Computed values

- Zn<sub>3</sub>S<sub>2</sub>Se (Cmc2<sub>1</sub>, #36), In<sub>Zn</sub> (site 3 of 3), 8.33% In doping: r2SCAN (remark: doubtful) net spin moment of the cell 0.331 μB, largest spin moment on one atom 0.089 μB
- AgCuHgSnS<sub>4</sub> (I-4, #82), Bi<sub>Sn</sub>, 1-in-4 replacement: r2SCAN substitution energy 1.31 eV